First-principles data

Crystal & Symmetry & System & Functional & Remark & Surface energy per unit area [J/m^2] \\
\hline
cubic Ni$_3$Rh (111) surface & Pm$\bar{3}$m & slab thickness = 6.2 Å & PBEsol & - & 2.18 \\
trigonal Pt$_2$RuSc$_3$ (10$\bar{1}$0) surface & P$\bar{3}$m1 & slab thickness = 15.8 Å & HSE06 & doubtful: it includes the strain energy of another functional's geometry & 1.69 \\